Computed values

[rVV10] W₃ZrS₆Te₂ [No. 44], uniaxial [001] strain of -1%: electronic DOS in a window of about ±0.4 eV centered on the Fermi energy = 0.447 states/eV per atom, strain-induced change in total energy = 1.031 meV/atom, σ_uniaxial (tensile > 0) = -1.496 GPa
[SCAN] Ir₇Cd [No. 225] (remark: doubtful): electronic DOS in a window of about ±0.2 eV centered on the Fermi energy = 0.764 states/eV per atom
[SevenNet-l3i5 (machine-learned potential)] TaZnAl₂ [No. 123]: volume = 15.6 Å³/atom
[PBEsol] SrAg₄ [No. 139], (100) in-plane biaxial strain of -0.8%: electronic DOS in a window of about ±0.2 eV centered on the Fermi energy = 0.363 states/eV per atom, strain-induced change in total energy = 0.228 meV/atom, average in-plane normal stress (+ tensile, − compressive) = -0.312 GPa
[RPA@r²SCAN] B3AlP3As [Pmm2]: E_f = -0.31 eV per atom
[LDA] CsGeBi [No. 186] (remark: doubtful: it includes the strain energy of another functional's geometry): E_f = -0.20 eV per atom
[PET-OMat-S (machine-learned potential)] V4Nb4Mo [I4/mmm]: second-order elastic constant C11 = 228.8 GPa, second-order elastic constant C12 = 139.4 GPa, second-order elastic constant C13 = 139.0 GPa, second-order elastic constant C33 = 230.5 GPa, second-order elastic constant C44 = -9.69 GPa
[WC] Zr₃TiC₂Sn₂ [No. 156]: electronic DOS in a window of about ±0.2 eV centered on the Fermi energy = 0.424 states/eV per atom
[v2-sregTM] MgAsF₅ [No. 71] (remark: doubtful): directionally averaged hole effective mass (harmonic mean) = 1.945 m₀
[rev-vdW-DF2] Ru3PtNi2 [Pmma]: electronic DOS in a window of about ±0.4 eV centered on the Fermi energy = 1.450 states/eV per atom
[PET-OMat-S (machine-learned potential)] Cr₂NiSn₃ [No. 65]: lowest ω_opt(Γ) (< 0 if imaginary) = 63.61 cm⁻¹
[TM] WSn2Se6 [P-6m2], on the lattice of WMo2Se6: electronic DOS in a window of about ±0.2 eV centered on the Fermi energy = 0.218 states/eV per atom
[optPBE-vdW] Hf₂VSe₄Te₂ [No. 156] (remark: doubtful: it includes the strain energy of another functional's geometry): E_f = -0.88 eV per atom
[r2SCAN] K₇NaO₄ [No. 44]: electron effective mass m* = 0.41 m₀
[r2SCAN] LaNiSn₂ [No. 63]: volume = 23.6 Å³/atom
[r²SCAN+rVV10] Mo₂RhAl [No. 123], constrained to the Mo₂RhCo lattice: electronic DOS in a window of about ±0.2 eV centered on the Fermi energy = 0.525 states/eV per atom, Fermi-surface average of vF = 3.285 10⁵ m/s